First-principles data

Zr2N2S [P63/mmc], at 4.5 GPa by r²SCAN → calculated Eg (direct) 1.990 eV